Computed values

Sc2Zr4Ga3N3 in C2/c by r2SCAN -> electric field gradient (EFG) V_zz at scandium nuclei 1.02 ×10²¹ V/m², Sc-site field-gradient asymmetry parameter 0.06, magnitude of C_Q(Sc) 5.41 MHz, max. NQR freq. (Sc) 1.16 MHz